DFT results

When the chlorine-passivated Si(100)-2×1 surface with a single Cl on every dimer atom is calculated with HSE06 ΔSCF on r2SCAN+rVV10 geometries, the core-level Si 2p3/2 binding energy (interior line, about 6 Å deep, from the vacuum level, calibrated to one measured line) is 105.07 eV.
When a Zn atom (bonded to 4 O; 3.12 Å from the defect) at interstitial H (charge -1; as a hydroxyl; nearest metals Zn at 2.4 Å, Zn at 2.4 Å, Zn at 2.6 Å, Zn at 2.6 Å and Zn at 2.7 Å) in amorphous Ga-Zn oxide (Ga:Zn = 1:5) is calculated with DFT (r2SCAN) (remark: not checked against measurements; a learned potential made the glass; metals trap two of the electrons, and in HSE06 such forms are almost never as stable as charge +1; includes a lasting rearrangement of the glass; without the cell's charged background, about 0.2 eV higher per unit of positive charge; with the core hole its sign may differ), the initial-state Zn 1s binding-energy shift (relative to its element's mean in the defect-free film) is 0.14 eV and the initial-state Zn 1s binding-energy shift (relative to the same atom without the defect) is -0.01 eV.
When a substrate-free layer, 1.7 nm thick, parallel to the (001) plane of TiSi2 (titanium disilicide) [Fddd, No. 70] (axes a, b, c in increasing length, film of 8 atomic layers with an ordered H adsorbate layer of 5.1 atoms per nm² on top, conduction along [100] at 300 K) is calculated with RPBE on rescaled r2SCAN geometries (remark: not checked against measurements), the ballistic conductance per width (Fermi level shifted by -0.2 eV) is 12.2 G₀/nm, the ballistic conductance per width (Fermi level shifted by -0.1 eV) is 11.1 G₀/nm, the ballistic conductance per width (Fermi level shifted by +0.1 eV) is 11.0 G₀/nm and the ballistic conductance per width (Fermi level shifted by +0.2 eV) is 11.8 G₀/nm.
We ran LAK on r2SCAN geometries on an O atom (bonded to 4 In; 3.81 Å from the defect) at interstitial H (charge +1; as a hydroxyl; nearest metals In at 2.6 Å, In at 2.7 Å, In at 2.8 Å, Ga at 2.9 Å and In at 3.5 Å) in amorphous In-Ga-O with In:Ga = 3:1 (remark: such values missed their lab check; a learned potential made the glass) and found that its quadrupole coupling C_Q of ¹⁷O is 1.99 MHz.
When the aqueous equilibrium [Co(H2O)6]²⁺ + C4H2O4²⁻ ⇌ [Co(C4H2O4)(H2O)5] + H2O (ligand, in any protonation state: maleate) is calculated with r2SCAN-D4/SMD//B3LYP-D4 with no outer waters (remark: the same calculation in ωB97M-V/SMD missed its lab check; the method's mean absolute error on like measurements is 8.8 log units), the log10 of the binding constant at 25 °C is 12.6.
When a free-standing HfO2 slab (parent phase: tetragonal P42/nmc, orientation: (101), cation layers: 5) (hkl in the 3.6 × 3.6 × 5.2 Å cell setting, 4 H2O/45 Å² adsorbed on each face) is calculated with r2SCAN+rVV10 (remark: not checked against measurements; it may have no barrier to the lower form; only metastable), the surface stress along the cell's 7.13 Å edge (positive if tensile) is -0.84 N/m, the surface stress perpendicular to the cell's 7.13 Å edge (positive if tensile) is -1.72 N/m and the magnitude of the shear surface stress along the cell's 7.13 Å edge is 0.55 N/m.
We ran RPBE on rescaled r2SCAN geometries on a substrate-free layer, 0.76 nm thick, parallel to the (110) plane of NiSi2 (nickel disilicide) [Fm-3m, No. 225] (thickness of 4 atomic planes) (remark: not checked against measurements) and found that its excess energy over the bulk crystal (0 K) is 0.207 eV/atom and its excess energy per nominal surface area (0 K) is 0.94 J/m².
When the reaction MoCl5 → MoCl4* + Cl* at a full inhibitor layer of butylphosphonic acid (bound by BuPO3H2 + OH* → PC4H10O3* + H2O; 3.4 per nm²) on amorphous TiO2 with 4.1 OH/nm² (simulation cell cross-section 1.46 nm²) is calculated with HSE06-D3(BJ)//r2SCAN+rVV10 (remark: not checked against measurements; a higher saddle may lie on the way; an unconfirmed saddle; one patch of a glass that a learned potential made), the transition-state energy (relative to the separated reactants) is 0.46 eV, the activation barrier (from the adsorbed state) is 1.37 eV and the shift of the transition-state energy by the inhibitor (inhibited less uninhibited surface, each at its best site) is 2.03 eV.
When a free pair of neutral germanium and iridium atoms (lowest potential curve found, separated-atom asymptote set to zero) is calculated with scalar-relativistic CCSD(T) (remark: not checked against measurements), the interaction energy (0.9 Å apart) is 304.1 eV.
When an O atom (of a hydroxyl; neighbours Ga at 2.12 Å (which has 5 O), In at 2.23 Å (6 O), In at 2.27 Å (5 O); H at 0.964 Å; 0.96 Å from the defect) at interstitial H (charge +1; as a hydroxyl; nearest metals In at 2.6 Å, Ga at 2.6 Å, In at 3.0 Å, Ga at 3.0 Å and Zn at 3.5 Å) in amorphous InGaZnO4 of low density (5.53 g/cm³) (1 eV broadening, energy scale calibrated to ZnO's measured peak) is calculated with r2SCAN with half a core hole (remark: not checked against measurements; a learned potential made the glass; includes a lasting rearrangement of the glass), the peak cross-section of the O K-edge absorption (1st of 3 peaks) is 1.29 Mb, the peak cross-section of the O K-edge absorption (2nd of 3 peaks) is 0.67 Mb and the peak cross-section of the O K-edge absorption (3rd of 3 peaks) is 0.81 Mb.
We ran r2SCAN+rVV10 on Ru(EtCp)2 adsorbed on bare Ta(110) (intact molecule, surface coverage 0.81 nm^-2) (remark: partly dissociated, with a bond stretched by over 18%; at best metastable, as a reacted form is lower in r2SCAN+rVV10) and found that its net Bader charge on the adsorbate is -2.02 e and its work function change on adsorption is -1.85 eV.
When an O3≡Si• dangling bond near the SiO2/Si0.5Ge0.5(001) interface, with the Si0.5Ge0.5 pseudomorphically strained to Si (3.6 Å into the amorphous SiO2 from interface 2, total charge 0, reaction: Si• + H2O → Si-OH + H) is calculated with HISS (remark: one path at one site in one model; an end point may not be fully relaxed; the path dips below its start; not checked against measurements), the energy of the initial state relative to the neutral dangling bond alone and H2O in the gas is -0.21 eV.
We ran ωB97X-D3(BJ) on gaseous Mo(acac)2⁻ (quartet, rearranged, anion of: bis(acetylacetonato)molybdenum) (remark: a ground state's spin is unsure) and found that its zero-point energy is 6.103 eV.
When SiH(NMe2)3 adsorbed on hydroxylated wurtzite ZnO(10-10), with 3.0 terminal OH, 3.0 bridging OH and 3.0 H2O per nm² (intact molecule, surface coverage 0.75 nm^-2) is calculated with ωB97M-V//r2SCAN+rVV10 (remark: not checked against measurements), the adsorption energy (negative if bound) is -0.82 eV.
We ran CCSD(T)//ωB97X-D3(BJ) on the gas-phase dissociative ionization e⁻ + Y(vinyl)Cl2 → YCl2 + C2H3⁺ + 2 e⁻ (remark: not checked against measurements) and found that its thermochemical threshold energy at 0 K is 12.16 eV.
We ran r2SCAN+rVV10 on the reaction C5H7O2* + H2O → Hacac + OH* at a full inhibitor layer of acetylacetone (enol) (bound by Hacac + OH* → C5H7O2* + H2O; 3.0 per nm²) on hydroxylated m-ZrO2(-111) with 4.5 bridging OH/nm² (simulation cell cross-section 1.33 nm²) and found that its lower bound on the transition state's imaginary frequency is 321 cm-1 and its zero-point correction to the transition-state energy (relative to the separated reactants) is 0.12 eV.
When copper at the silicon position (Cu_Si) in 4H-silicon carbide [P6_3mc, No. 186] (4H polytype, charge 0, spin 3/2, on the hexagonal site of Si, about C3v symmetry, nucleus: C with 4 Si at 1.88 to 1.90 Å, 4.77 Å from the atom with the most spin, mean of 3 alike) is calculated with DD-PBE0 on HSE06 geometries, the isotropic ¹³C hyperfine coupling a is 3.17 MHz, the axial ¹³C hyperfine coupling b (A∥ = a + 2b) is 1.12 MHz and the net spin on the atom (in its Voronoi cell) is 0.029 electrons.
We ran binary-encounter-Bethe (BEB) theory on Hartree-Fock orbitals with an ωB97M-V threshold on gaseous MnI(CO)2 (name: dicarbonyliodomanganese) (remark: not checked against measurements; Hartree-Fock's electronic state may differ from DFT's) and found that its electron-impact ionization rate coefficient (Maxwellian electrons, kT = 2 eV) is 7.9e-16 m³/s, its electron-impact ionization rate coefficient (Maxwellian electrons, kT = 3 eV) is 4.8e-15 m³/s, its electron-impact ionization rate coefficient (Maxwellian electrons, kT = 5 eV) is 2.5e-14 m³/s and its electron-impact ionization rate coefficient (Maxwellian electrons, kT = 10 eV) is 1.1e-13 m³/s.
We ran r2SCAN+rVV10 on a surface Ru atom (bonded to O and 9 Ru, and to In of the adsorbate; 1.2 Å below the adsorbate-free surface's top heavy atom; one of 3 alike) beside intact adsorbed InMe3 on Ru(0001)-(2×2) with 0.25 ML of O in hcp sites (areal coverage of 0.99 per square nanometer) (remark: at best metastable, as a reacted form is lower) and found that its bond length Ru-O is 2.01 Å, its shortest bond length Ru-Ru is 2.56 Å, its longest bond length Ru-Ru is 2.85 Å and its bond length Ru-In (to the adsorbate) is 3.03 Å.
We ran DFT (r2SCAN) on a Zn atom (bonded to 3 O; 3.89 Å from the defect) at an O vacancy (charge 0; the missing O was bonded to 1 In, 1 Ga and 1 Zn; nearest metals Ga at 1.5 Å, In at 1.9 Å, Zn at 2.5 Å, Ga at 3.4 Å and Zn at 3.5 Å) in amorphous InGaZnO_x (In/Ga/Zn molar ratio 2/1/1) (remark: not checked against measurements; a learned potential made the glass; with the core hole its sign may differ) and found that its initial-state Zn 1s binding-energy shift (relative to its element's mean in the defect-free film) is 0.40 eV and its initial-state Zn 1s binding-energy shift (relative to the same atom without the defect) is -0.06 eV.
We ran ωB97M-V//ωB97X-D3(BJ) on the gas-phase ion-pair formation e⁻ + TiF → Ti⁺ + F⁻ + e⁻ (remark: not checked against measurements; unsure, as CCSD(T) disagrees) and found that its thermochemical threshold energy at 0 K is 9.01 eV.
When the gas-phase dissociation SiEt(OMe)⁻ → SiEt⁻ + OCH3 is calculated with ωB97M-V//ωB97X-D3(BJ) (remark: not checked against measurements), the dissociation energy at 0 K is 4.03 eV.
When CH2C adsorbed on the Hf/N-terminated HfN(100) surface is calculated with rev-vdW-DF2 (remark: the program warned about an electronic state), the shortest bond from adsorbate C to surface Hf is 2.19 Å, the shortest bond from adsorbate H to surface Hf is 2.10 Å, the C-C bond length within the adsorbate is 1.33 Å and the longest C-H bond length within the adsorbate is 1.17 Å.
We ran r2SCAN + defect scattering theory on a substitutional rhenium impurity (Re_Al) in Al (aluminum) [Fm-3m, No. 225] and found that its residual resistivity in the dilute limit is 7.53 μΩ cm per at.%.